Computed values

Within DFT-PBEsol, tetragonal TiBe12 (remark: doubtful: it includes the strain energy of another functional's geometry) is found to have a formation enthalpy of -0.1 eV/atom. hexagonal copper monosulfide was studied in r2SCAN+D3(BJ), where its formation enthalpy equals -0.3 eV/atom. As measured, it has a formation enthalpy of -53.1 kJ/mol (298 K). Bi2NiSiO6 (space group No. 146) was studied in DFT-r2SCAN (remark: doubtful: it includes the strain energy of another functional's geometry), where its formation enthalpy equals -1.7 eV/atom. Within DFT-r2SCAN, RbF (space group F-43m) is found to have a formation enthalpy of -2.8 eV/atom. In experiments on RbF (Fm-3m), the formation enthalpy is -133 kcal/mol, or -2.88 eV/atom (298 K).